Computed values

ωB97M-V/SMD//B3LYP-D4 run on first transition state in the aqueous oxidation of the Ge-Te bond of GeH2(OH)-TeGeH3 (a cluster model of GeTe) by Br2, 3 further explicit waters, etchant at 1 mol/L, multistep oxidation; at this point: Te-Br forms finished: WBI of the Ge–Te bond to the leaving group = 1, intrinsic atomic orbital (IAO) charge on the Ge center = 0.74 e, IAO-derived partial atomic charge on the Te being displaced = -0.16 e